Computed values

WCr2(001) slab [#139], film thickness 8.8 Å | PBEsol | magnetic moment: 0.74 μB/atom
HfNbMo2N4 [#156], substitutional Ta impurity at the Nb site, site fraction 1/4 | PBEsol | density of states within about 0.4 eV of the Fermi level: 0.479 states/eV per atom